Simulation summary

At the r2SCAN meta-GGA level, MgVS2 (C2/m) shows a reciprocal of the direction-averaged inverse hole effective mass of 1.360 m0, a Hill shear modulus of 58.35 GPa, an E$_{Hill}$ of 143.4 GPa, a highest zone-center phonon frequency of the computed cell of 318.0 1/cm, a highest spin moment of any atom of 2.542 μ_B and a Hill-averaged Poisson ratio of 0.229.

According to PET-OMat-S (machine-learned potential), V2Al (I4/mmm) (on the lattice of Nb2Al) has a single-crystal elastic constant C44 of 50.16 GPa, a Hill-averaged Poisson ratio of 0.158, a polycrystalline P-wave velocity of 4.796 km s⁻¹, a S-wave velocity of the polycrystalline material of 3.056 km s⁻¹ and an elastic Debye temperature θ$_{D}$ of 383.9 K.

At the r2SCAN meta-GGA level, BPd$_{2}$ (Pnnm) (-1.6% uniaxial strain along [010]) shows a calculated band-gap energy of 0.00 eV.

At the optB86b-vdW level, Mo$_{2}$NbW (Fm$\bar{3}$m) (on the lattice of NbWCr2) (remark: doubtful) shows an average Fermi velocity of 7.393 10⁵ m/s.

At the MACE-MPA-0 (machine-learned potential) level, Pb$_{3}$SSe$_{3}$Sn (I4mm) shows an E$_{f}$ of -0.53 eV atom⁻¹.

According to r2SCAN meta-GGA, Ca$_{2}$Cu$_{9}$Sr (R$\bar{3}$m) (remark: doubtful: it includes the strain energy of another functional's geometry) has an E$_{f}$ of -0.06 eV atom⁻¹.

According to PBEsol+DMFT, AlCo$_{4}$Nb (F$\bar{4}$3m) has a calculated band-gap energy of 0.00 eV.

According to WC, Mo$_{2}$V$_{7}$ (C2/m) (at 6 GPa) has an electronic DOS in a window of about ±0.2 eV centered on the Fermi energy of 1.333 states/eV per atom.

According to DFT (PBEsol), IrCo4NiGa2 (R-3m) has a volume per atom of 11.7 Å3/atom.

According to DFT-LDA, GaHf$_{4}$O$_{8}$ (F$\bar{4}$3m) has an electronic DOS in a window of about ±0.4 eV centered on the Fermi energy of 0.227 states/eV per atom.

According to r2SCAN+D3(BJ), Pt$_{4}$S$_{10}$Sn (C2/m) (at 6 GPa) has an a of 20.68 Å, a unit-cell edge length b of 3.557 Å, a unit-cell parameter c of 7.783 Å, a density ρ of 7.808 g/cm³, a mean nearest-neighbor separation of 2.382 Å and a minimum first-shell coordination distance d$_{min}$ of S of 2.370 Å.

At the DFT-LDA level, C$_{3}$H$_{12}$InN (R3m) (remark: doubtful) shows a reciprocal of the direction-averaged inverse hole effective mass of 2.346 m0.

According to TPSS, InMoSe$_{3}$W$_{2}$ (P2$_{1}$/m) has a calculated band-gap energy of 0.00 eV.

According to DFT-LDA, Cr$_{3}$MnSe$_{8}$ (R$\bar{3}$m) has an electronic DOS in a window of about ±0.4 eV centered on the Fermi energy of 0.622 states/eV per atom, a spin polarisation near the Fermi level of 59.20 % and a highest spin moment of any atom of 2.828 μ_B.

At the revPBE0 level, GeHfSeTe$_{3}$ (Cmc2$_{1}$) (at 6 GPa) shows a calculated band-gap energy of 0.96 eV.

At the DFT-LDA level, CoCrF$_{6}$ (R$\bar{3}$) shows a total magnetic moment per atom of 0.12 μB per atom.

At the HSE06 hybrid DFT level, Ni2Ag2In5Bi (P3m1) (+3% biaxial strain in the (0001) plane, other dimensions held) shows an electronic DOS in a window of about ±0.2 eV centered on the Fermi energy of 0.356 states/eV per atom, a total energy per atom referenced to zero strain of 17.50 meV per atom and an average in-plane stress (tensile positive) of 4.162 GPa.

At the r2SCAN+D3(BJ) level, C$_{8}$O$_{4}$Se$_{2}$ (Pca2$_{1}$) shows an E$_{f}$ of -0.05 eV atom⁻¹.

At the LAK level, ordered Ti$_{0.5}$Hf$_{2.5}$Ta$_{2}$ (P4/mmm) shows an electronic DOS in a window of about ±0.2 eV centered on the Fermi energy of 1.517 states/eV per atom.

At the DFT-LDA level, Al$_{5}$CoNi$_{4}$ (P3m1) (-3.6% biaxial strain in the (0001) plane, other dimensions held) shows a total magnetic moment per atom of 0.08 μB per atom.

According to PET-OMat-S (machine-learned potential), SnMg2F6 (P-62m) (-0.5% uniaxial strain along [0001]) has a volume per atom of 14.2 Å3/atom.

According to r2SCAN meta-GGA, CuHg$_{2}$InS$_{4}$ (Cm) (-3.6% biaxial strain in the (100) plane) has a total energy per atom referenced to zero strain of 19.94 meV per atom and an average in-plane stress (tensile positive) of -3.754 GPa.

According to MACE-MPA-0 (machine-learned potential), Co$_{8}$Fe$_{3}$Ir$_{3}$ (Cmmm) (-3% uniaxial strain along [010]) has a volume per atom of 12.0 Å3/atom.

At the HSE06 hybrid DFT level, As$_{2}$Ba$_{3}$OZn (P4/mmm) shows a calculated band-gap energy of 1.10 eV.

According to r2SCAN meta-GGA, Ga$_{5}$IrU (P4/mmm) (+1.5% uniaxial strain along [100], other dimensions held) (remark: without LO-TO splitting) has a highest phonon wavenumber at q = 0 (without LO–TO splitting) of 244 1/cm.

According to MACE-MPA-0 (machine-learned potential), ordered RuIn$_{0.2}$Al$_{0.8}$ (P4/mmm) has a volume per atom of 14.3 Å3/atom.

According to HSE06 hybrid DFT, SbY$_{2}$ (P4/nmm) has an electronic DOS in a window of about ±0.2 eV centered on the Fermi energy of 0.634 states/eV per atom, a Hill shear modulus of 40.34 GPa, an E$_{Hill}$ of 100.2 GPa, a single-crystal elastic constant C11 of 104.9 GPa, a single-crystal elastic constant C12 of 44.09 GPa and a single-crystal elastic constant C13 of 33.43 GPa.

At the r2SCAN meta-GGA level, Ga$_{2}$Te$_{5}$ (I4/m) (+1.12% shear strain between [001] and [100]) (remark: doubtful) shows a reciprocal of the direction-averaged inverse hole effective mass of 0.470 m0.

At the optB88-vdW level, Br$_{3}$HgRb (Pm$\bar{3}$m) shows an E$_{f}$ of -1.42 eV atom⁻¹.

At the SevenNet-l3i5 (machine-learned potential) level, LaSnAgN (Cmcm) shows a volume per atom of 20.8 Å3/atom.

According to r2SCAN meta-GGA, IrPt$_{3}$ (Pm$\bar{3}$m) has a density ρ of 21.42 g/cm³, a mean nearest-neighbor separation of 2.772 Å, an a of 3.921 Å and an avg. NN distance at the Pt site (12 neighbors) of 2.772 Å.

According to DFT (PBEsol), AlLa$_{2}$LuO$_{6}$ (Pm) has a calculated minimum direct band gap of 3.487 eV.